Simulation summary

crystal  symmetry  case  method  remark  result
hydrolysis of the Si–Br bond in Si(SiH3)3–Br (a cluster model of halogen-etched silicon) in aqueous solution  -  associative pathway in pure water, 4 extra explicit H2O  ωB97M-V/C-PCM//B3LYP-D4  this method missed its lab check  Gibbs energy of the reactant complex relative to the separated reactants (25 °C) 26.3 kJ/mol; Gibbs energy of the intermediate relative to the separated reactants (adduct, 25 °C) 11.1 kJ/mol; Gibbs energy of the product complex relative to the separated reactants (25 °C) -0.8 kJ/mol
3C-carborundum  -  Fe_Si, 3C polytype, charge -1, spin 5/2, about Td symmetry, nucleus: C with 4 Si at 1.88 to 1.89 Å, 3.61 Å from the atom with the most spin, mean of 12 alike  r2SCAN on HSE06 geometries  in a test radical the isotropic part was over 25% off the all-electron value  isotropic ¹³C hyperfine coupling a -0.13 MHz; axial ¹³C hyperfine coupling b (A∥ = a + 2b) 0.32 MHz
wurtzite AlN  P63mc  B on Al's site next to interstitial N, charge +3, Cs symmetry, local vibrational mode: the highest of 5, shared by the defect's N and B  DFT-r2SCAN  the structure may be metastable in r2SCAN  share of the mode's kinetic energy (on the defect's N) 0.61; share of the mode's kinetic energy (on an N 1.30 Å from the defect's N) 0.23; share of the mode's kinetic energy (on the defect's B) 0.13; share of the mode's kinetic energy (on an N 1.35 Å from the defect's N) 0.03; angle of the motion from the c axis (for the defect's N) 34 degrees
bare (0001)-oriented cobalt surface  -  C atom (bonded to 2 H and 2 C; one of 2 alike) of intact adsorbed BuNH2, at a coverage of 1.19/nm²  r2SCAN ΔSCF on r2SCAN+rVV10 geometries  not checked against measurements; the hole is probably overscreened in this small cell  core-level C 1s binding-energy shift (relative to C bonded to 2 H and 2 C in gaseous BuNH2, a mean over 2 such atoms, after adding the adsorbate-free surface's work function) -0.50 eV; final-state (screening) part of the C 1s shift (relative to C bonded to 2 H and 2 C in gaseous BuNH2, a mean over 2 such atoms, after adding the adsorbate-free surface's work function) -1.86 eV